Relaxed structures from a DFT study of Mg on In's site next to N on O's site in In2O3 (Ia-3)

They can include metastable forms, forms that only their symmetry keeps from distorting, and reference structures, such as a clean host or a free molecule. Many lattices were held, and may come from another functional. Learned potentials proposed many of the starting structures, and made any amorphous part.

A supercell with the defect (31 In, 1 Mg, 1 N and 47 O atoms, charge +2, net moment 2 μB), relaxed in r2SCAN:
80
Lattice="0 10.157 0 0 0 -10.157 -10.157 0 0" pbc="T T T"
In -10.138 0.008 -10.142
In -2.5 2.227 -10.124
In -5.088 5.115 -10.126
In -0.014 5.059 -10.146
In -7.705 7.9 -10.092
In -4.972 0.045 -10.042
O -6.481 1.338 -9.156
O -3.66 3.754 -9.18
O -8.754 6.373 -9.174
O -1.443 8.828 -9.222
O -6.078 8.746 -8.941
O -0.96 1.421 -8.809
O -9.194 3.637 -8.815
O -4.121 6.527 -8.832
O -3.713 1.015 -8.656
O -6.432 4.114 -8.734
O -1.359 6.049 -8.737
O -8.84 9.162 -8.695
In -0.035 7.594 -7.951
In -5.093 2.568 -7.934
In -7.299 0 -7.618
In -2.153 0.001 -7.613
In -7.977 5.074 -7.614
In -2.883 5.078 -7.617
In -0.026 2.556 -7.277
In -5.093 7.59 -7.299
O -3.715 9.144 -6.574
O -8.833 0.985 -6.53
O -1.351 4.11 -6.498
O -6.431 6.042 -6.504
O -4.116 3.63 -6.404
O -9.195 6.514 -6.418
O -0.963 8.734 -6.422
O -6.072 1.415 -6.306
O -8.747 3.772 -6.053
O -3.66 6.403 -6.056
O -6.481 8.817 -6.088
O -1.429 1.329 -6.014
In -4.974 10.12 -5.186
In -7.697 2.24 -5.128
In -2.527 2.88 -5.073
In -5.088 5.039 -5.112
In -0.008 5.091 -5.084
In -7.638 7.295 -5.082
In -2.5 7.927 -5.108
In -10.137 10.144 -5.085
O -3.741 1.355 -4.085
O -1.406 6.419 -4.102
O -8.732 8.834 -4.089
O -6.465 3.565 -4.049
O -6.04 6.427 -3.771
O -4.084 8.715 -3.787
O -9.087 1.42 -3.744
O -0.943 3.632 -3.741
O -3.697 4.151 -3.662
O -8.798 6.037 -3.662
O -1.331 9.191 -3.642
N -6.233 0.478 -3.077
In -10.123 7.611 -2.876
In -4.949 2.665 -2.782
In -2.873 0.001 -2.541
In -7.285 5.077 -2.541
In -2.13 5.076 -2.538
Mg -8.414 10.147 -2.529
In -4.942 7.477 -2.31
In -10.123 2.539 -2.198
O -6.338 9.785 -2.15
O -1.334 0.96 -1.429
O -8.799 4.119 -1.414
O -3.694 6.006 -1.413
O -4.089 1.435 -1.289
O -6.038 3.733 -1.314
O -0.948 6.525 -1.333
O -9.086 8.725 -1.32
O -8.733 1.318 -0.982
O -1.406 3.733 -0.974
O -6.465 6.605 -1.039
O -3.79 8.804 -1.005
In -7.637 2.864 0
In -2.539 7.281 -0.006

A supercell with the defect (31 In, 1 Mg, 1 N and 47 O atoms, charge +2, net moment 2 μB), relaxed in HSE06:
80
Lattice="0 10.157 0 0 0 -10.157 -10.157 0 0" pbc="T T T"
In -10.145 0.007 -10.139
In -2.499 2.232 -10.125
In -5.083 5.114 -10.122
In -0.01 5.06 -10.146
In -7.71 7.896 -10.088
In -4.963 0.051 -10.032
O -6.477 1.34 -9.151
O -3.656 3.756 -9.17
O -8.754 6.372 -9.166
O -1.446 8.828 -9.214
O -6.087 8.755 -8.944
O -0.971 1.42 -8.81
O -9.186 3.638 -8.816
O -4.115 6.529 -8.832
O -3.713 1.021 -8.652
O -6.427 4.109 -8.735
O -1.354 6.054 -8.738
O -8.844 9.158 -8.693
In -5.092 2.57 -7.929
In -0.034 7.594 -7.946
In -7.304 0 -7.618
In -2.156 0 -7.612
In -7.971 5.073 -7.614
In -2.875 5.078 -7.615
In -0.026 2.554 -7.283
In -5.091 7.59 -7.302
O -3.717 9.14 -6.573
O -8.836 0.99 -6.532
O -1.348 4.101 -6.497
O -6.426 6.046 -6.503
O -4.109 3.629 -6.402
O -9.187 6.511 -6.417
O -0.973 8.731 -6.421
O -6.081 1.408 -6.302
O -8.748 3.772 -6.062
O -3.656 6.401 -6.064
O -6.478 8.814 -6.093
O -1.429 1.327 -6.022
In -4.969 10.117 -5.191
In -7.702 2.245 -5.131
In -2.524 2.875 -5.073
In -5.082 5.039 -5.114
In -0.005 5.09 -5.085
In -7.635 7.294 -5.082
In -2.5 7.923 -5.105
In -10.141 10.141 -5.089
O -3.74 1.351 -4.08
O -6.458 3.558 -4.05
O -1.4 6.415 -4.1
O -8.747 8.825 -4.092
O -9.095 1.423 -3.753
O -6.04 6.416 -3.767
O -4.08 8.71 -3.785
O -0.947 3.632 -3.741
O -3.693 4.146 -3.663
O -8.794 6.039 -3.664
O -1.333 9.185 -3.641
N -6.236 0.488 -3.086
In -10.125 7.606 -2.877
In -4.941 2.672 -2.781
In -2.873 0.001 -2.54
In -7.283 5.076 -2.542
In -2.127 5.075 -2.539
Mg -8.442 10.146 -2.53
In -4.936 7.469 -2.309
In -10.125 2.541 -2.197
O -6.359 9.81 -2.17
O -1.337 0.963 -1.429
O -8.795 4.114 -1.413
O -3.689 6.01 -1.411
O -4.083 1.441 -1.287
O -6.038 3.744 -1.316
O -0.952 6.522 -1.333
O -9.094 8.719 -1.312
O -8.749 1.324 -0.979
O -1.4 3.735 -0.977
O -6.458 6.613 -1.038
O -3.797 8.81 -1.007
In -7.635 2.862 -0.001
In -2.536 7.282 -0.004

A supercell with the defect (31 In, 1 Mg, 1 N and 47 O atoms, charge +2, net moment 2 μB), relaxed in PBEsol:
80
Lattice="0 10.157 0 0 0 -10.157 -10.157 0 0" pbc="T T T"
In -10.137 0.006 -10.141
In -2.5 2.225 -10.123
In -5.09 5.111 -10.125
In -0.015 5.058 -10.145
In -7.706 7.895 -10.088
In -4.969 0.046 -10.039
O -6.478 1.338 -9.158
O -3.664 3.751 -9.177
O -8.759 6.371 -9.167
O -1.441 8.826 -9.218
O -6.082 8.749 -8.939
O -0.963 1.417 -8.809
O -9.193 3.637 -8.814
O -4.119 6.525 -8.829
O -3.712 1.017 -8.653
O -6.434 4.109 -8.736
O -1.361 6.049 -8.74
O -8.841 9.16 -8.694
In -0.037 7.593 -7.951
In -5.094 2.568 -7.932
In -7.296 0 -7.618
In -2.154 0 -7.611
In -7.979 5.07 -7.611
In -2.886 5.077 -7.615
In -0.027 2.554 -7.276
In -5.093 7.592 -7.297
O -3.718 9.146 -6.565
O -8.832 0.984 -6.53
O -1.353 4.106 -6.495
O -6.433 6.044 -6.501
O -4.112 3.632 -6.404
O -9.194 6.509 -6.418
O -0.968 8.733 -6.422
O -6.077 1.414 -6.31
O -8.753 3.768 -6.055
O -3.664 6.405 -6.056
O -6.48 8.814 -6.09
O -1.424 1.329 -6.019
In -4.979 10.122 -5.177
In -7.698 2.237 -5.126
In -2.525 2.879 -5.072
In -5.089 5.04 -5.111
In -0.009 5.091 -5.084
In -7.639 7.293 -5.083
In -2.502 7.928 -5.104
In -10.138 10.141 -5.087
O -3.725 1.353 -4.084
O -6.463 3.571 -4.056
O -1.404 6.418 -4.099
O -8.734 8.83 -4.089
O -6.045 6.427 -3.768
O -4.078 8.715 -3.779
O -9.096 1.423 -3.749
O -0.946 3.635 -3.739
O -3.701 4.146 -3.661
O -8.798 6.037 -3.665
O -1.328 9.186 -3.641
N -6.219 0.524 -3.128
In -10.122 7.608 -2.875
In -4.953 2.655 -2.789
In -2.871 0 -2.539
In -7.284 5.075 -2.543
In -2.131 5.074 -2.538
Mg -8.412 10.15 -2.534
In -4.939 7.473 -2.306
In -10.125 2.54 -2.196
O -6.326 9.835 -2.197
O -1.331 0.96 -1.425
O -8.8 4.117 -1.411
O -3.694 6.003 -1.408
O -4.081 1.431 -1.289
O -6.042 3.731 -1.318
O -0.952 6.522 -1.332
O -9.081 8.722 -1.318
O -8.734 1.32 -0.985
O -1.404 3.731 -0.976
O -6.461 6.602 -1.037
O -3.792 8.803 -1.003
In -7.638 2.864 0
In -2.539 7.279 -0.004

A supercell with the defect (31 In, 1 Mg, 1 N and 47 O atoms, charge +2, net moment 2 μB), relaxed in RPBE:
80
Lattice="0 10.157 0 0 0 -10.157 -10.157 0 0" pbc="T T T"
In -10.132 0.009 -10.146
In -2.501 2.225 -10.121
In -5.095 5.118 -10.125
In -0.016 5.058 -10.147
In -7.702 7.907 -10.097
In -4.973 0.04 -10.041
O -6.489 1.329 -9.164
O -3.658 3.758 -9.184
O -8.744 6.369 -9.18
O -1.451 8.836 -9.229
O -6.075 8.734 -8.942
O -0.954 1.428 -8.813
O -9.197 3.626 -8.819
O -4.122 6.538 -8.835
O -6.431 4.114 -8.726
O -1.356 6.045 -8.732
O -8.844 9.166 -8.688
O -3.718 1.014 -8.643
In -0.036 7.594 -7.959
In -5.097 2.567 -7.936
In -7.296 0.001 -7.619
In -2.149 0.001 -7.612
In -7.981 5.073 -7.614
In -2.889 5.077 -7.617
In -0.027 2.556 -7.271
In -5.095 7.593 -7.296
O -3.723 9.149 -6.579
O -8.837 0.982 -6.538
O -1.349 4.113 -6.506
O -6.429 6.041 -6.513
O -4.116 3.619 -6.4
O -9.198 6.524 -6.415
O -0.959 8.725 -6.418
O -6.071 1.427 -6.303
O -3.657 6.398 -6.051
O -6.491 8.824 -6.083
O -1.436 1.323 -6.007
O -8.738 3.776 -6.047
In -4.983 10.124 -5.177
In -7.694 2.233 -5.122
In -2.528 2.881 -5.07
In -5.094 5.035 -5.113
In -0.011 5.094 -5.085
In -7.639 7.297 -5.082
In -2.502 7.929 -5.109
In -10.133 10.142 -5.083
O -3.73 1.35 -4.084
O -6.471 3.574 -4.051
O -1.414 6.417 -4.102
O -8.706 8.847 -4.086
O -6.045 6.441 -3.777
O -4.083 8.71 -3.789
O -9.09 1.426 -3.744
O -0.939 3.622 -3.747
O -3.706 4.155 -3.655
O -8.805 6.035 -3.656
O -1.321 9.191 -3.632
N -6.241 0.496 -3.088
In -10.118 7.613 -2.877
In -4.956 2.654 -2.785
In -2.87 -0.001 -2.538
In -7.284 5.077 -2.542
In -2.128 5.075 -2.539
Mg -8.403 10.152 -2.534
In -4.945 7.479 -2.308
In -10.121 2.537 -2.196
O -6.322 9.79 -2.158
O -1.324 0.957 -1.436
O -8.806 4.122 -1.422
O -3.7 5.996 -1.418
O -4.086 1.438 -1.282
O -6.042 3.72 -1.309
O -0.944 6.536 -1.327
O -9.079 8.724 -1.325
O -8.707 1.306 -0.989
O -1.414 3.735 -0.974
O -6.47 6.599 -1.04
O -3.781 8.805 -1.003
In -7.637 2.862 -0.003
In -2.539 7.28 -0.009
